Calculated properties

[r²SCAN+rVV10//rev-vdW-DF2] reaction MoCp2Cl2* → Mo(cyclo[CCHCHCHCH])CpCl2* + H* on Mo(110) precovered with 3.4 C2H5 per nm², 1.75 nm² cell (remark: the same calculation in rev-vdW-DF2 missed its lab check on clean surfaces' barriers; an adsorbed state may be short-lived; it may split as it lands; further bonds break past the saddle): energy barrier for the surface reaction from the adsorbed initial state = 0.18 eV
[rev-vdW-DF2] N(CH₃)₂ transfer from adsorbed Al(N(CH₃)₂)2Cl to the Al-terminated Ni₂Al₃(10-11) surface to leave adsorbed Al(N(CH₃)₂)Cl (remark: this method missed its lab check): energy barrier for the surface reaction from the adsorbed initial state = 0.93 eV, apparent activation energy relative to the gas-phase reactant = -2.45 eV